Calculated properties

We ran r2SCAN+U+rVV10 on AgMnSbO4F2 [P21/c] and found that its magnetic moment is 0.33 μB per atom.

We ran HSE06 hybrid DFT on RuO2F [No. 15] and found that its magnetic moment is 0.00 μB per atom.

When BeCN2 [No. 57] is calculated with r2SCAN meta-GGA, the magnetic moment is 0.00 μB per atom.

When Cu3H2Si4CO14 [No. 2] is calculated with r2SCAN+U+rVV10 (remark: the magnetic order is undecided), the magnetic moment is 0.04 μB per atom.

When NaLiTi2H2F12 [No. 1] is calculated with r2SCAN meta-GGA, the magnetic moment is 0.00 μB per atom.

We ran r2SCAN meta-GGA on GaAl2BN4 [P21] and found that its magnetic moment is 0.00 μB per atom.

We ran r2SCAN meta-GGA on BaVAg6 [No. 11] and found that its magnetic moment is 0.00 μB per atom.

We ran r2SCAN meta-GGA on Ba2ZrO3 [Immm] and found that its magnetic moment is 0.00 μB per atom.

When BaAs2O6 [No. 213] is calculated with DFT (PBEsol), the magnetic moment is 0.00 μB per atom.

We ran r2SCAN meta-GGA on Fe2Pd3 [Cmcm] and found that its magnetic moment is 1.51 μB per atom.

When U2Ir3Ga [Pbcm] is calculated with r2SCAN meta-GGA, the magnetic moment is 0.00 μB per atom.

When AgBI4 [I-4] is calculated with r2SCANh, the magnetic moment is 0.00 μB per atom.

We ran r2SCAN meta-GGA on Sc2W [I4/mmm] and found that its magnetic moment is 0.00 μB per atom.

We ran r2SCAN+rVV10 on ZnGaSe2 [No. 6] and found that its magnetic moment is 0.00 μB per atom.

We ran r2SCAN meta-GGA on Ni2Pd6Ag [No. 139] and found that its magnetic moment is 0.40 μB per atom.

We ran r2SCAN+rVV10 on Sn2Sb2O5 [No. 20] and found that its magnetic moment is 0.00 μB per atom.

When ZrSn2Se6 [C2/m] is calculated with r2SCAN+rVV10, the magnetic moment is 0.00 μB per atom.

When Pb2MnO3 [No. 59] is calculated with r2SCAN+U+rVV10, the magnetic moment is 0.00 μB per atom.

When GaGeO3 [P-31m] is calculated with r2SCAN meta-GGA, the magnetic moment is 0.00 μB per atom.

We ran r2SCAN meta-GGA on Sr3Ca2O5 [P-3m1] and found that its magnetic moment is 0.00 μB per atom.

When Be2Si [No. 225] is calculated with r2SCAN meta-GGA, the magnetic moment is 0.00 μB per atom.

When Ag2Zn2SiO5 [No. 63] is calculated with r2SCAN meta-GGA, the magnetic moment is 0.00 μB per atom.

We ran r2SCAN meta-GGA on Ti2GeSi3 [C2221] and found that its magnetic moment is 0.00 μB per atom.

When PdCr2Se4 [No. 12] is calculated with r2SCAN+rVV10, the magnetic moment is 0.00 μB per atom.